When Sn on Si's site next to a vacancy of Si in diamond cubic Si [Fd-3m] (charge 0, spin 1, about D3d symmetry, nucleus: Si with 4 Si at 2.35 to 2.36 Å, 3.89 Å from the atom with the most spin, mean of 12 alike) is calculated with HSE06 hybrid DFT (remark: the ground state is unsure; the isotropic part lacks core polarization), the ²⁹Si isotropic hyperfine coupling constant is -4.12 MHz and the silicon-29 dipolar hyperfine coupling constant (A∥ − A_iso)/2 is -1.40 MHz. We ran PBEsol on HSE06 geometries on a vacant Si site (Va_Si) in orthorhombic Si2N2O [No. 36] (charge -1, spin 1/2, about C1 symmetry, nucleus: Si with 1 O at 1.63 Å and 3 N at 1.72 to 1.73 Å, 3.7 Å from the atom with the most spin) (remark: this charge is never the stable one) and found that its spin-up minus spin-down electron count in the atom's Voronoi cell is 0.001 electrons. When gaseous InI2⁺ (singlet, cation of: indium diiodide) is calculated with ωB97X-D3(BJ), the zero point energy (ZPE) is 0.039 eV. When a C atom (bonded to 2 H, C and Al, and to Ru of the surface; one of 2 alike) of intact adsorbed AlEt3 on adsorbate-free Ru (0001) facet (adsorption density 0.99 nm⁻²) is calculated with RPBE ΔSCF on r2SCAN+rVV10 geometries (remark: not checked against measurements; partly dissociated, with a bond stretched by over 18%), the core-level C 1s binding-energy shift (relative to C bonded to 2 H, C and Al in gaseous AlEt3, after adding the adsorbate-free surface's work function) is -0.44 eV. When the aqueous cleavage of the Sn-O bond of Sn(OH)3-OSi(OH)3 (a cluster model of a silicate of Sn) by water (hydrolytic cleavage in neat water with 3 additional explicit waters) is calculated with ωB97M-V/C-PCM//B3LYP-D4 (remark: this method missed its lab check; includes the metal's uptake of water; the metal may hold too few waters; forms with a further bridge, which can be much lower, were left out), the Gibbs free energy of the reactant complex relative to the separated reactants at 25 °C is -51.1 kJ/mol and the ΔG(separated reactants → product complex) at 25 °C is -13.0 kJ/mol. When an O atom (bonded to 1 Ga and 3 Zn; 3.51 Å from the defect) at an O vacancy holding one H (charge +1; as H on metal; the missing O was bonded to 1 In, 1 Ga and 1 Zn; nearest metals Zn at 1.7 Å, In at 2.1 Å, Ga at 2.5 Å, Ga at 3.0 Å and Zn at 3.6 Å) in amorphous 2:1:1 indium-gallium-zinc oxide is calculated with r2SCAN meta-GGA (remark: not checked against measurements; a learned potential made the glass; includes a lasting rearrangement of the glass; without the cell's charged background, about 0.2 eV higher per unit of positive charge; with the core hole its sign may differ), the initial-state chemical shift of the O 1s binding energy from its mean in the defect-free film is 0.76 eV and the ΔE_B(O 1s, initial state) with respect to the same site in the defect-free cell is 0.27 eV. When the band of the O-H stretch of OH bonded to two Al (the higher in wavenumber of 2 such; 2 modes per cell) at the reacting site before the step O-H* + HfCl4 → O-HfCl3* + HCl on hydroxylated α-Al2O3(0001) slab bearing 15.3 bridging OH per square nanometer of surface (computational cell 1.4 nm² in area) is calculated with rev-vdW-DF2 (remark: such values missed their lab check in r2SCAN+rVV10), the harmonic freq. (intensity-weighted avg.) is 3732 1/cm. When bis(acetylacetonato)dicarbonylruthenium adsorbed on a full inhibitor layer of acetic acid (bound by AcOH + OH* → C2H3O2* + H2O; 3.4 per nm²) on a-SiO2 with an OH site density of 4.1 sites/nm² (1.45 nm² of surface per supercell) is calculated with optB88-vdW//r2SCAN+rVV10 (remark: not checked against measurements; crowded by its periodic images; one patch of a glass that a learned potential made; the slab has a lower form), the molecular adsorption energy, E(surface + molecule) − E(surface) − E(molecule) is -1.41 eV. When the surface reaction Al(C2H5)3(ads) + RuCl4(ads) → Al(C2H5)3Cl(ads) + RuCl3(ads) on Al-terminated RuAl(100) is calculated with harmonic transition-state theory on optB88-vdW//rev-vdW-DF2 (remark: the same calculation in rev-vdW-DF2 missed its lab check on barriers; a pose with a barely broken bond is lower; a bond is so stretched that an adsorbate may be little more than its pieces; close to its periodic image, so may depend on the cell's size; only an estimate, as no saddle converged), the common logarithm of the rate constant of the back reaction in s⁻¹ per site, at 300 °C and unit coverages is 7.1. We ran scalar-relativistic r2SCAN on an isolated S⁰–Hf⁰ atom pair (lowest electronic state found, unrestricted calculation) and found that its N↑ − N↓ at 0.6 Å separation is 0.00, its N↑ − N↓ at 0.7 Å separation is 0.00, its N↑ − N↓ at 0.8 Å separation is 0.00, its N↑ − N↓ at 0.9 Å separation is 2, its N↑ − N↓ at 1 Å separation is 2 and its N↑ − N↓ at 1.2 Å separation is 4. When the reaction O-H* + Ti(NMe2)4 → O-Ti(NMe2)3* + HNMe2 (Ti(NMe2)4 = tetrakis(dimethylamido)titanium) at a full inhibitor layer of aniline (bound by aniline + OH* → C6H6N* + H2O; 2.7 per nm²) on amorphous TiO2 with 4.1 OH per nm² (1.46 nm² cell, gas at 10 Pa) is calculated with transition-state theory on optB88-vdW//r2SCAN+rVV10 (remark: not checked against measurements; a surface atom is drawn up, over an unknown barrier; one patch of a glass that a learned potential made; with estimated vibrations), the Arrhenius desorption energy E_des of the gaseous product, T = 250 °C is 1.14 eV and the log10 k_des (k_des in s⁻¹) for the gaseous product at 250 °C is 7.2. When substitutional O on the N site (O_N) in hexagonal GaN (charge +1, atom: Ga with 3 N at 1.92 Å and 1 O at 2.03 Å, 2.0 Å from the defect) is calculated with PBEsol ΔSCF on r2SCAN geometries (remark: such values missed their lab check, which had only other elements), the binding-energy shift of the Ga 2p photoemission peak from its position in the defect-free material is 0.86 eV.